DFT-r2SCAN run on HgAg2SiSe3Te(010) surface (space group Cm), 16.7 Å film finished: calculated Eg (direct) = 0.985 eV
v2-sregTM run on Ti2LaSrO6 (space group I-42m), neutral La monovacancy (V_La), 40-atom cell (remark: doubtful: the average over energy may be far from the value at the Fermi level itself, and can even change the other way) finished: DOS within ~0.4 eV of EF = 0.179 states/eV per atom
DFT-r2SCAN run on Sc6TaO12 (space group R-3) finished: DOS within ~0.4 eV of EF = 0.584 states/eV per atom
DFT-PBEsol run on ordered Ge0.5Si0.5O2 (space group Cmmm) finished: calculated Eg (direct) = 3.040 eV